Calculated properties

Calculations on Ba4CaGe (P4/nmm) with r2SCAN yield a formation enthalpy of -0.37 eV/atom.
Calculations on Mg19P2N10Te (P63/mmc) with r2SCAN yield a formation enthalpy of -0.85 eV/atom.
Calculations on Na2BaBeI6 (Cmc21) with r2SCAN yield a formation enthalpy of -1.38 eV/atom.
Calculations on Co2Al2S5 (P1) with r²SCAN+rVV10 yield a formation enthalpy of -0.91 eV/atom.